When a-In-Ga-Zn-O (In:Ga:Zn = 1:4:1) containing an O_i defect (at a site where it rests at charge 0 as a peroxide ion, with O bonded to Ga at 1.91 Å, Zn at 1.94 Å, and O bonded to Ga at 1.86 Å, In at 2.26 Å) is calculated with r²SCAN (remark: a learned potential made the glass; not checked against measurements, and a related check on crystals missed; a single hole may be bound too weakly; one site in one model; includes a lasting rearrangement of the glass), the (−/0) thermodynamic transition level below the conduction band edge is 0.77 eV and the (−/0) thermodynamic transition level above the valence band edge is 1.06 eV.
We ran HSE06 (relaxed in HSE06) on F on O's site in amorphous InGaZnO4 (cooled at 3 K/ps) (at an O site originally bonded to Ga at 1.85 Å, Zn at 1.97 Å, Zn at 2.14 Å, In at 2.21 Å) (remark: a learned potential made the glass; not checked against measurements; one site in one model; includes a lasting rearrangement of the glass) and found that its (−/+) thermodynamic transition level below the conduction band edge is -0.80 eV.
When a-In-Zn-O (In:Zn = 1:2) containing an H_i defect (156-atom sample no. 4) is calculated with r²SCAN (remark: a learned potential made the glass; not checked against measurements; the RPA puts such levels lower in energy), the (+1/-1) CTL below the CBM (minimum-energy site for each charge, hydridic H only at -1) is -1.25 eV.
When nitrogen substituting for oxygen in amorphous indium gallium zinc oxide (In:Ga:Zn = 5:1:6) (mean over sites) is calculated with HSE (remark: a learned potential made the glass; not checked against measurements, and a related check on crystals missed; the RPA puts such levels lower in energy), the (−/+) thermodynamic transition level below the conduction band edge is 0.49 eV.
We ran r²SCAN on a-In-Zn-O (In:Zn = 1:3) containing an H_i defect (mean over samples) (remark: a learned potential made the glass; not checked against measurements; the RPA puts such levels lower in energy) and found that its (+1/-1) CTL below the CBM (minimum-energy site for each charge, hydridic H only at -1) is -1.34 eV.
When N_O in amorphous Ga-Zn oxide (Ga:Zn = 1:2) (at an O site originally bonded to Zn at 1.96 Å, Zn at 1.97 Å, Zn at 1.99 Å, Zn at 2.00 Å) is calculated with DD-PBE0 (remark: a learned potential made the glass; not checked against measurements, and a related check on crystals missed; a single hole may be bound too weakly; one site in one model), the (0/+) thermodynamic transition level below the conduction band edge is 2.56 eV, the (−/0) thermodynamic transition level below the conduction band edge is 1.49 eV, the (0/+) thermodynamic transition level above the valence band edge is 1.58 eV and the (−/0) thermodynamic transition level above the valence band edge is 2.65 eV.
We ran DD-PBE0 on a-In-Ga-O (In:Ga = 3:1) containing an H_i defect (180-atom sample no. 1) (remark: a learned potential made the glass; not checked against measurements) and found that its (+1/-1) CTL below the CBM (minimum-energy site for each charge, hydridic H only at -1) is -0.78 eV and its (+1/-1) charge transition level below the conduction band minimum, between the most stable site of each charge state is -0.28 eV.
We ran r²SCAN on fluorine substituting for oxygen in amorphous indium gallium zinc oxide (In:Ga:Zn = 5:1:3) (at an O site originally bonded to Ga at 1.85 Å, Zn at 1.94 Å, Zn at 1.95 Å) (remark: a learned potential made the glass; not checked against measurements; one site in one model; in a larger cell the conduction band may take its electrons) and found that its (−/+) thermodynamic transition level below the conduction band edge is -0.79 eV.
We ran HISS on N_O in amorphous In-Zn oxide (In:Zn = 1:1) (at an O site originally bonded to In at 2.08 Å, In at 2.09 Å, In at 2.26 Å, In at 2.33 Å) (remark: a learned potential made the glass; not checked against measurements, and a related check on crystals missed; one site in one model; includes a lasting rearrangement of the glass) and found that its (−/+) thermodynamic transition level below the conduction band edge is 1.04 eV and its (−/+) thermodynamic transition level above the valence band edge is 1.80 eV.
We ran DD-PBE0 on F_O in amorphous In-Ga oxide (In:Ga = 1:5) (at an O site originally bonded to Ga at 1.85 Å, Ga at 1.85 Å, Ga at 1.89 Å) (remark: a learned potential made the glass; not checked against measurements; one site in one model; the ion has left its site, so it's more like an interstitial near a neutral vacancy) and found that its (−/+) thermodynamic transition level below the conduction band edge is 0.12 eV.
We ran HSE06 (relaxed in HSE06) on substitutional Cl at the O site in amorphous Ga$_2$O$_3$ (at an O site originally bonded to Ga at 1.83 Å, Ga at 1.91 Å, Ga at 1.92 Å) (remark: a learned potential made the glass; not checked against measurements; one site in one model; the ion has left its site, so it's more like an interstitial near a neutral vacancy) and found that its (−/+) thermodynamic transition level below the conduction band edge is 0.03 eV.
We ran HSE06 (relaxed in HSE06) on substitutional N at the O site in amorphous In$_2$O$_3$ (at an O site originally bonded to In at 2.17 Å, In at 2.18 Å, In at 2.29 Å, In at 2.37 Å) (remark: a learned potential made the glass; not checked against measurements, and a related check on crystals missed; the RPA puts such levels lower in energy; one site in one model) and found that its (−/+) thermodynamic transition level below the conduction band edge is -0.12 eV.
We ran HSE06 (relaxed in HSE06) on fluorine substituting for oxygen in amorphous indium gallium zinc oxide (In:Ga:Zn = 3:1:1) (at an O site originally bonded to Zn at 1.91 Å, In at 2.02 Å, In at 2.03 Å) (remark: a learned potential made the glass; not checked against measurements; one site in one model; the ion has left its site, so it's more like an interstitial near a neutral vacancy; includes a lasting rearrangement of the glass) and found that its (−/+) thermodynamic transition level below the conduction band edge is -1.13 eV.
We ran r²SCAN on self-trapped holes (a peroxide at charge +2) in amorphous In-Ga oxide (In:Ga = 1:2) (mean over sites at the top of the valence band) (remark: a learned potential made the glass; not checked against measurements, and a related check on crystals missed) and found that its (0/2+) thermodynamic transition level below the conduction band edge is 1.58 eV and its (0/2+) thermodynamic transition level above the valence band edge is 0.26 eV.
When an O vacancy in amorphous Ga-Zn oxide (Ga:Zn = 5:1) (174-atom sample no. 3) is calculated with r²SCAN (remark: a learned potential made the glass; not checked against measurements; the RPA puts such levels lower in energy; corrected for the glass's own relaxation), the (+2/0) charge transition level below the conduction band minimum, between the most stable site of each charge state is 0.04 eV.
We ran r²SCAN on nitrogen substituting for oxygen in amorphous indium gallium zinc oxide (In:Ga:Zn = 3:1:2) (at an O site originally bonded to In at 2.08 Å, In at 2.09 Å, In at 2.12 Å) (remark: a learned potential made the glass; not checked against measurements, and a related check on crystals missed; a single hole may be bound too weakly; one site in one model; in a larger cell the conduction band may take its electrons) and found that its (−/0) thermodynamic transition level below the conduction band edge is -0.04 eV and its (−/0) thermodynamic transition level above the valence band edge is 1.11 eV.
When F on O's site in amorphous In-Ga-Zn oxide (In:Ga:Zn = 1:3:2) (at an O site originally bonded to Ga at 1.85 Å, In at 2.09 Å, In at 2.09 Å) is calculated with DD-PBE0 (remark: a learned potential made the glass; not checked against measurements; one site in one model), the (−/+) thermodynamic transition level below the conduction band edge is 0.22 eV.
We ran HSE on interstitial O in amorphous In-Zn oxide (In:Zn = 5:1) (at a site where it rests at charge 0 as a peroxide ion, with O bonded to In at 2.11 Å, In at 2.17 Å, and O bonded to In at 2.12 Å, In at 2.16 Å) (remark: a learned potential made the glass; not checked against measurements, and a related check on crystals missed; a single hole may be bound too weakly; one site in one model; includes a lasting rearrangement of the glass; a lower form of another sort isn't counted) and found that its (−/0) thermodynamic transition level below the conduction band edge is -0.40 eV, its (2−/−) thermodynamic transition level below the conduction band edge is 1.28 eV, its (−/0) thermodynamic transition level above the valence band edge is 2.43 eV and its (2−/−) thermodynamic transition level above the valence band edge is 0.75 eV.
When nitrogen substituting for oxygen in amorphous indium gallium zinc oxide (In:Ga:Zn = 2:1:2) (at an O site originally bonded to Ga at 1.82 Å, In at 2.17 Å, In at 2.27 Å, In at 2.31 Å) is calculated with DD-PBE0 (remark: a learned potential made the glass; not checked against measurements, and a related check on crystals missed; one site in one model), the (−/+) thermodynamic transition level below the conduction band edge is 1.49 eV and the (−/+) thermodynamic transition level above the valence band edge is 1.66 eV.
We ran dielectric-dependent range-separated hybrid r²SCAN on Be substituting for B in free-standing single-layer h-BN (remark: depends on the cell's size; the conduction band edge is a weakly bound state; such values missed their lab check) and found that its (0/+) thermodynamic transition level below the conduction band edge is 7.35 eV.
We ran HSE on a-In-Ga-Zn-O (In:Ga:Zn = 2:3:1) containing an H_i defect (174-atom sample no. 3) (remark: a learned potential made the glass; not checked against measurements; the RPA puts such levels lower in energy; the trap may ionise in a larger cell) and found that its (+1/-1) charge transition level below the conduction band minimum, between the most stable site of each charge state is -0.35 eV.
When O vacancy in amorphous In–Ga–Zn–O with a cation ratio In:Ga:Zn of 10:1:1 (177-atom sample no. 7) is calculated with HSE (remark: a learned potential made the glass; not checked against measurements; the RPA puts such levels lower in energy), the (+2/0) charge transition level below the conduction band minimum, between the most stable site of each charge state is -0.41 eV.
When Cl_O in amorphous In-Ga oxide (In:Ga = 1:1) (at an O site originally bonded to Ga at 1.84 Å, Ga at 1.86 Å, In at 2.08 Å) is calculated with HSE06 (relaxed in HSE06) (remark: a learned potential made the glass; not checked against measurements; one site in one model; the ion has left its site, so it's more like an interstitial near a neutral vacancy; includes a lasting rearrangement of the glass), the (−/+) thermodynamic transition level below the conduction band edge is -1.04 eV.
When F_O in amorphous In-Ga oxide (In:Ga = 2:1) (at an O site originally bonded to Ga at 1.87 Å, Ga at 1.89 Å, In at 2.41 Å, In at 2.47 Å) is calculated with HISS (remark: a learned potential made the glass; not checked against measurements; one site in one model), the (−/+) thermodynamic transition level below the conduction band edge is 0.05 eV.